When structurally rearranged OH-functionalized amorphous Al2O3 that has adsorbed 1.8 HCl molecules per square nanometer (1.11 nm² cell) is calculated with r2SCAN+rVV10 (remark: a rebuilt layer, which a real surface needn't reach; one patch of a glass that a learned potential made), the mean Bader charge of added Cl bonded to 1 Al is -0.84 e and the mean Cl-Al bond length for added Cl bonded to 1 Al is 2.170 Å.